DFT results

transition-state theory on optB88-vdW//r²SCAN+rVV10 (no better than guessing on published processes) predicts that the initial uptake of (1-ethyl-1,4-cyclohexadiene)(ethylbenzene)ruthenium with no inhibitor on bare ruthenium(0001) versus amorphous Al2O3, OH coverage 7.2 nm⁻² (gas-phase precursor at a pressure of 10 Pa) (remark: r2SCAN+rVV10 missed its lab check on sticking probabilities; first steps on ideal surfaces, not a film's selectivity; one patch of a glass that a learned potential made; the limits are for a further step that takes 1 s or no time; the slab has a lower form; this approach missed its lab check on selectivity; uptake on Al2O3 may be too low; uptake on Ru(0001) may be too high) has a upper limit of log10 of the uptake rate on Ru(0001) over that on Al2O3 (350 °C) of 15.6.